Compound & System & Theory & Remark & Result \\
\hline
Gd-doped tetragonal (P42/nmc) Hf$_{0.5}$Zr$_{0.5}$O$_2$ with Gd on 6.25% of cation sites and compensating vacancies on 1.56% of O sites & epitaxially strained to the (111) plane of the polar phase at -3% biaxial strain, in its own lowest-energy orientation, single Hf$_{15}$Zr$_{15}$Gd$_2$O$_{63}$ SQS & r2SCAN+rVV10 & the tetragonal cell is distorted, and is tetragonal only on average & ECN of Gd 7.7; mean interatomic distance from Gd to its bonded neighbors 2.341 Å; ECN of Hf 6.4; mean interatomic distance from Hf to its bonded neighbors 2.114 Å; ECN of Zr 6.6; mean interatomic distance from Zr to its bonded neighbors 2.143 Å \\
polar o-HfO$_2$ with 6.25% of the cations replaced by Gd and 1.56% of the O sites left vacant as compensation & (111) epitaxial film, -2% biaxial strain, alloy modeled by one Hf$_{30}$Gd$_2$O$_{63}$ SQS & r2SCAN+rVV10 & - & ECN of Gd 6.4; mean interatomic distance from Gd to its bonded neighbors 2.274 Å; ECN of Hf 6.7; mean interatomic distance from Hf to its bonded neighbors 2.115 Å; ECN of O 3.4; mean interatomic distance from O to its bonded neighbors 2.120 Å \\